DFT results

r2SCAN+rVV10 predicts that Zr2Se (space group Pnnm) has a net magnetization of 0.0 μB/atom.
r2SCAN gives orthorhombic PbZrO3 a net magnetization of 0.0 μB/atom.